DFT results

## non-crystalline HfO$_2$ carrying 6.7 OH per nm² of surface, N atom (in C12H29N3Ta; bonded to 2 C and Ta; one of 2 alike) of the adsorbed product of the step O-H* + Ta(NtBu)(NEt2)3 → O-Ta(NtBu)(NEt2)2* + HNEt2, coverage 0.84 per nm²
r2SCAN ΔSCF on r2SCAN+rVV10 geometries results
remark: not checked against measurements; one small patch, and a learned potential made the glass; the product may have lower forms
N 1s core-electron binding-energy shift compared with N bonded to 2 C and Ta in isolated gas-phase Ta(NtBu)(NEt2)3: -1.03 eV
initial-state part of the N 1s shift (relative to N bonded to 2 C and Ta in gaseous Ta(NtBu)(NEt2)3): -0.38 eV
final-state (screening) part of the N 1s shift (relative to N bonded to 2 C and Ta in gaseous Ta(NtBu)(NEt2)3): -0.65 eV

## amorphous InGaZnO4 with 6.9 OH per nm², N atom (in C4H12N2Sn; bonded to 2 C and Sn; one of 2 alike) of the adsorbed product of the step O-H* + O-Sn(NMe2)3* → (O)2Sn(NMe2)2* + HNMe2 (earlier: Sn(NMe2)4 binds at O-H and loses NMe2 as HNMe2), coverage 0.86 per nm²
PBEsol ΔSCF on r2SCAN+rVV10 geometries results
remark: not checked against measurements; one small patch, and a learned potential made the glass; the surface is metastable, as it has a lower form; the product may have lower forms
shift in N 1s binding energy from that of N bonded to 2 C and Sn in tetrakis(dimethylamido)tin(IV) vapour: -1.01 eV

## hydroxylated α-Al$_2$O$_3$(0001) surface with 15.3 bridging OH groups per nm², N atom (bonded to C and Ta; accepting an H bond from O) of intact adsorbed Ta(NtBu)(NMe2)3, coverage 0.73 per nm²
PBEsol ΔSCF on r2SCAN+rVV10 geometries results
remark: not checked against measurements
core-level N 1s binding-energy shift (relative to N bonded to C and Ta in gaseous Ta(NtBu)(NMe2)3): -0.94 eV

## 2H-AlN, vacancy-Zn pair (V$_{N}$–Zn$_{Al}$), charge +2, atom: N with 3 Al at 1.85 to 1.88 Å and 1 Zn at 1.93 Å, 1.9 Å from the defect
HSE06 ΔSCF on r2SCAN geometries results
remark: such values missed their lab check
ΔBE(N 1s) vs. defect-free bulk: 0.46 eV

## α-cristobalite SiO$_2$(101) surface with 4.9 single silanol groups per nm², N atom (in C7H11NZr; bonded to 2 C and Zr; accepting an H bond from O) of the adsorbed product of the step O-Zr(C5H5)(NMe2)2* + H → O-Zr(C5H5)(NMe2)* + HNMe2 (earlier: ZrCp(NMe2)3 binds at O-H and loses NMe2 as HNMe2), coverage 0.61 per nm²
PBEsol ΔSCF on r2SCAN+rVV10 geometries results
remark: not checked against measurements; the product may have lower forms
N 1s core-level shift (CLS) vs. gas-phase CpZr(NMe2)3 N bonded to 2 C and Zr, mean of 3 alike atoms: 0.15 eV

## rutile SnO$_2$(110) bearing terminal and bridging OH at 4.7 and 4.7 nm⁻² respectively, N atom (in C4H12N2Sn; bonded to 2 C and Sn; accepting an H bond from O) of the adsorbed product of the step O-H* + O-Sn(NMe2)3* → (O)2Sn(NMe2)2* + HNMe2 (earlier: Sn(NMe2)4 binds at O-H and loses NMe2 as HNMe2), coverage 0.78 per nm²
PBEsol ΔSCF on r2SCAN+rVV10 geometries results
remark: not checked against measurements; the product may have lower forms
shift in N 1s binding energy from that of N bonded to 2 C and Sn in tetrakis(dimethylamido)tin(IV) vapour: 0.69 eV

## Si(100)-(2×1) with every dimer capped by one OH and one H, the OH groups aligned on one side of the row, N atom (in C6H19AlN3; bonded to 2 C and Al) of reacted Al(NMe2)3 (turned into C6H19AlN3 (with H from the slab, on O)), coverage 0.85 per nm²
PBEsol ΔSCF on r2SCAN+rVV10 geometries results
remark: not checked against measurements; the surface is metastable, as it has a lower form; other products may be lower
N 1s binding energy shift relative to N bonded to 2 C and Al in gas-phase Al(NMe2)3: -0.93 eV

## hexagonal BN, C-Al pair (C$_{B}$–Al$_{B}$), at the measured lattice, charge -1, atom: N with 1 C at 1.31 Å, 1 B at 1.46 Å and 1 Al at 1.87 Å, 1.3 Å from the defect
PBEsol ΔSCF on r2SCAN geometries results
remark: such values missed their lab check
ΔBE(N 1s) vs. defect-free bulk: -0.76 eV